First-principles data

## rhombohedral BaMnTc2O6 (R3, rhombohedral)
r2SCAN+U results
density: 6.56 g/cm³
energy above competing phases: 101 meV/atom

## monoclinic LiMn2FeF8 (C2, monoclinic)
the learned potential PET-OMATPES, at its own relaxed structure and not DFT's results
volume, as a learned potential alone relaxes it: 11.26 Å³ per atom
formation energy, as a learned potential alone relaxes it: -2.857 eV per atom
energy above rivals, as a learned potential alone relaxes it: 20 meV per atom